Computed values

We ran RPBE//rev-vdW-DF2 on W(C2H5)F4(ads) → W(C2H5)F3(ads) + F(ads) on the W(110) surface (remark: no saddle, as the path falls straight to the products) and found that its Ea along the proposed path (from the adsorbed reactant) is 0.11 eV.
We ran r²SCAN-D4//ωB97X-D3(BJ) on the gas-phase DI channel e⁻ + CF3CHO → 2e⁻ + CF2CHO⁺ + F (parent molecule: trifluoroacetaldehyde) and found that its thermochemical threshold at 0 K is 13.98 eV.
We ran HISS on a regular Si-Si bond with added S near the interface of nitrided SiO2 on Si(001) (z = 1.2 Å into Si, with z = 0 at interface 1) (remark: one site in one model; not checked against measurements) and found that its energy gain on capture of a free S atom (positive if bound) without change of the charge state 0 is 3.19 eV, its dissociation energy to release a free S atom with the Fermi level at the VBM of Si (positive if bound) is 3.19 eV, its sulfur binding energy referenced to the free atom for a Fermi level in the middle of the silicon band gap (positive when bound) is 3.19 eV and its binding energy relative to an isolated S atom with the Fermi level at the Si conduction band minimum (positive = bound) is 3.19 eV.
When near-interfacial oxygen vacancy in the Si4O5N2/Si(001) system (1.3 Å from interface 2 in a-Si4O5N2, coordinated by 2 Si) is calculated with HISS (remark: one site in one model; a metastable level in HSE06; the same calculation in HSE06 missed its lab check), the thermodynamic charge-state transition energy (+2/+1) from the top of the silicon valence band is 0.12 eV.
We ran DD-RSH-CAM on interstitial Cu in rutile TiO2 (P42/mnm) (remark: a further charge may be stable; a lower state may be missing; this method missed its lab check) and found that its upper limit of the stable charge-state range is 3 e and its lowest thermodynamically stable charge state is 0.00 e.
We ran ωB97M-V without VV10//ωB97X-D3(BJ) on gaseous Mo(CO)2(NO) (name: dicarbonyl(nitrosyl)molybdenum) (remark: not checked against measurements) and found that its mean static electronic polarisability is 14.2 Å3.
We ran rev-vdW-DF2 on adsorbed Si2H6 on Ru(0001) with preadsorbed O at 11.8 atoms/nm² (supercell area of 1.02 nm²) (remark: it may split as it lands) and found that its q_Bader(ads) is 0.21 e, its Δφ on adsorption is -0.85 eV and its ω_max of the adsorbate (harmonic) is 2201 cm⁻¹.
When the Zr + Re system (two neutral atoms in free space) (lowest-lying state found, central collision (b = 0), energy in the centre-of-mass frame) is calculated with scalar-relativistic ωB97M-V (remark: not checked against measurements; lacks spin-orbit coupling, which matters here), the distance of closest approach r0 at E = 1 eV is 1.739 Å, the distance of closest approach r0 at E = 3 eV is 1.669 Å, the distance of closest approach r0 at E = 10 eV is 1.538 Å, the distance of closest approach r0 at E = 30 eV is 1.375 Å and the distance of closest approach r0 at E = 100 eV is 1.154 Å.